Computed values

1. Cl-adsorbed NiSi(010) (10.6 atoms/nm² on the bare surface, Pnma setting with b shortest), reaction 1/2 Cl2(g) → Cl(surface), periodic surface cell, 1.13 nm² in area: rev-vdW-DF2//r2SCAN+rVV10 (remark: not checked against measurements; a rebuilt layer, which a real surface needn't reach; the starting surface has a lower form) integral reaction energy at this coverage, averaged from zero coverage -1.85 eV, average reaction energy from 7.1 per nm² to this coverage -1.54 eV
2. second transition state in the aqueous cleavage of the Si-O bond of SiF3-OGe(OH)3 (a cluster model of SiGe's oxide) by HF with H3O⁺, 3 further explicit waters, etchant at 1 mol/L, its parts already together, associative path; at this point: Si-O forms: ωB97M-V/SMD//B3LYP-D4 WBI(Si–O_leaving) 0.59, IAO-derived charge of the silicon center 2.04 e, IAO atomic charge on the departing O atom -0.93 e, Wiberg bond index of the forming Si–O bond 0.07
3. Tc–Bi pair (neutral atoms, isolated), ΔE = E_pair − ΣE_atom, lowest electronic state identified: scalar-relativistic PBE0 (remark: not checked against measurements) interaction energy ΔE_int at 0.9 Å 479.2 eV, interaction energy ΔE_int at 1 Å 306.4 eV, interaction energy ΔE_int at 1.1 Å 200.7 eV
4. dried amorphous SiO2, with strained, exposed Si and 1.4 free OH per nm², MoO2Cl2 adsorbed on a full inhibitor layer of aniline (bound by aniline → C6H6N* + H*; 1.4 per nm²), 1.45 nm² cell: transition-state theory on HSE06-D3(BJ)//r2SCAN+rVV10 (remark: not checked against measurements; one patch of a glass that a learned potential made; the slab has a lower form; with estimated vibrations) activation energy of non-dissociative desorption at 400 °C (Arrhenius) 0.74 eV, decadic logarithm of the molecular desorption rate constant in s⁻¹ at 250 °C 11.2, decadic logarithm of the molecular desorption rate constant in s⁻¹ at 400 °C 12.8
5. Ru(0001) surface with a 1/4 ML p(2×2) oxygen adlayer in hcp hollow sites, C atom (bonded to H, 2 C and Co; one of 9 alike) of intact adsorbed CoCp2, coverage 0.99 × 10¹⁴ cm⁻²: r2SCAN ΔSCF on r2SCAN+rVV10 geometries (remark: not checked against measurements; the hole is probably overscreened in this small cell) carbon 1s core-electron binding energy shift (ΔCEBE) from C bonded to 4 H in gaseous CH₄, after addition of the work function of the surface without adsorbate -0.24 eV, relaxation contribution to the C 1s chemical shift relative to C bonded to 4 H in the free CH₄ molecule, after addition of the adsorbate-free substrate's work function -3.81 eV
6. gas-phase DEA reaction WO(NH₂) + e⁻ → W(NH₂) + O⁻: PBE0-D3(BJ)//ωB97X-D3(BJ) (remark: not checked against measurements; a ground state's spin is unsure) 0 K thermochemical limit for the reaction 6.07 eV
7. V–Y pair (neutral atoms, isolated), ΔE = E_pair − ΣE_atom, lowest electronic state identified: scalar-relativistic Hartree-Fock (remark: not checked against measurements) interaction energy ΔE_int at 1.2 Å 52.88 eV, interaction energy ΔE_int at 1.3 Å 35.50 eV, interaction energy ΔE_int at 1.4 Å 24.03 eV, interaction energy ΔE_int at 1.5 Å 16.55 eV, interaction energy ΔE_int at 1.6 Å 11.61 eV, interaction energy ΔE_int at 1.8 Å 5.961 eV
8. gaseous SnMe3Ph, name: trimethyl(phenyl)tin: ωB97M-V without VV10//ωB97X-D3(BJ) (remark: not checked against measurements) static electronic polarizability (α_xx + α_yy + α_zz)/3 22.1 Å^3
9. Cs–La pair (neutral atoms, isolated), projectile: Cs, target: La at rest, energy: lab frame, scattering: classical, potential: repulsive part, state: lowest found: scalar-relativistic r2SCAN (remark: not checked against measurements) S_n(E = 196 eV) 670 eV Å², S_n(E = 587 eV) 1210 eV Å², S_n(E = 1957 eV) 2140 eV Å², S_n(E = 5870 eV) 3370 eV Å²
10. gaseous Ni(CO)2(PH3), name: dicarbonyl(phosphine)nickel: ωB97M-V//ωB97X-D3(BJ) (remark: not checked against measurements; the double hybrid and the other functionals disagree) vertical first electron affinity 0.23 eV
11. 2×1-reconstructed Si(100) with both atoms of each dimer terminated by one Cl apiece, reaction Cl* + BuSH → SBu* + HCl (BuSH = butanethiol), 1.18 nm² periodic slab, gas held at 10 Pa: transition-state theory on r2SCAN+rVV10 (remark: this method missed its lab check on sticking probabilities; the saddle covers only part of the step) lg(r_net / s⁻¹) per site, competing pathways excluded, T = 150 °C -7.0, lg(r_net / s⁻¹) per site, competing pathways excluded, T = 250 °C -6.0, lg(r_net / s⁻¹) per site, competing pathways excluded, T = 350 °C -5.2, lg(r_net / s⁻¹) per site, competing pathways excluded, T = 450 °C -4.7
12. the gas-phase dissociation MoO2F2 → MoOF2 + O: r2SCAN-D4//ωB97X-D3(BJ) (remark: not checked against measurements) dissociation energy at 0 K 6.68 eV
13. gas-phase reaction MoCl5 + Si(OH)(OSiH3)3 → Mo(OH)Cl4 + SiCl(OSiH3)3, second reactant: a molecular model of a lone silanol; surface modeled: silica: transition-state theory with Eckart tunneling on PW6B95-D3(BJ)//ωB97X-D3(BJ) (remark: not checked against measurements) log10 of the bimolecular rate constant in cm³/(molecule·s) at 100 °C (high-pressure limit) -23.2, log10 of the bimolecular rate constant in cm³/(molecule·s) at 200 °C (high-pressure limit) -22.1, log10 of the bimolecular rate constant in cm³/(molecule·s) at 300 °C (high-pressure limit) -21.3, log10 of the bimolecular rate constant in cm³/(molecule·s) at 400 °C (high-pressure limit) -20.7
14. gas-phase reaction Si(nPr)(OMe)3 → SiH(OMe)3 + propene: PBE0-D3(BJ) modulus of the imaginary harmonic frequency of the transition structure 560 cm^-1, internuclear distance of the partially broken C-H bond in the activated complex 1.788 Å, internuclear distance of the partially broken Si-C bond in the activated complex 2.139 Å, d(Si-H) of the forming bond in the transition state 1.587 Å
15. bare W(110), reaction Hf(NMe2)4 → Hf(NMe2)3* + NMe2* (Hf(NMe2)4 = tetrakis(dimethylamido)hafnium) at a full inhibitor layer of butylamine (bound by BuNH2 → C4H10N* + ½ H2; 6.1 per nm²), less one molecule per cell,, 1.48 nm² cell: r2SCAN+rVV10 (remark: not checked against measurements; from a constrained structure, not a true saddle) ΔE‡ relative to the separated reactants 5.71 eV, barrier height measured from the adsorbed state 6.34 eV, ΔE‡ shift of the TS level by the inhibitor (inhibited − uninhibited, best site on each) 9.29 eV
16. oxygen vacancy in 1:1:4 amorphous In-Ga-Zn oxide (In:Ga:Zn cation ratio), averaged over O sites coordinated by 1 In, 1 Ga and 2 Zn: r2SCAN meta-GGA (remark: a learned potential made the glass; not checked against measurements) energy relative to the average O site, charge +2 0.08 eV